Computed values

crystal; case; method; remark; result
reaction Al(N(CH3)2)3I* → Al(N(CH3)2)2I* + N(CH3)2* on Al/Cu-terminated θ-CuAl2(101); -; harmonic transition-state theory on optB88-vdW//rev-vdW-DF2; the same calculation in rev-vdW-DF2 missed its lab check on barriers; "log10(k_f/s⁻¹) at 200 °C 11.7; log10(k_f/s⁻¹) at 300 °C 11.9; log10(k_f/s⁻¹) at 400 °C 12.1; log10 of the backward rate constant in site⁻¹ s⁻¹ at 300 °C and unit coverages 6.0"
dissociation of adsorbed IrH(CO)4 to adsorbed IrH(CO)3 and CO on the Ir(111) surface with NH preadsorbed at a coverage of 5.8 nm⁻²; lateral cell area: 1.03 nm²; harmonic transition-state theory on RPBE//rev-vdW-DF2; "the layer rearranges into a higher form than its reference, and a lower one may exist; an adsorbed state may be short-lived; an earlier saddle may be higher; may be too fast, as any rise to the separated fragments isn't counted"; "log10(k_f/s⁻¹) at 200 °C 13.0; log10(k_f/s⁻¹) at 300 °C 13.1; log10(k_f/s⁻¹) at 400 °C 13.1"
Ti(C6H6)2(ads) → Ti(C6H6)(ads) + C6H6(ads) on C49-TiSi2(021) (Si termination, a < c < b); -; harmonic transition-state theory on RPBE//rev-vdW-DF2; "the path may rise further; only an estimate, as no saddle converged; the reactant is unbound in this method, so this means little"; "log10(k_f/s⁻¹) at 200 °C 9.2; log10(k_f/s⁻¹) at 300 °C 9.8; log10(k_f/s⁻¹) at 400 °C 10.2"
the reaction MoO2Cl2* → MoO2Cl* + Cl* on Mo(110) precovered with 3.6 CH3 per nm²; 1.12 nm² cell; harmonic transition-state theory on rev-vdW-DF2; "this method missed its lab check on clean surfaces' barriers; may be too fast, as any rise to the separated fragments isn't counted"; "log10(k_f/s⁻¹) at 200 °C 7.2; log10(k_f/s⁻¹) at 300 °C 8.1; log10(k_f/s⁻¹) at 400 °C 8.7"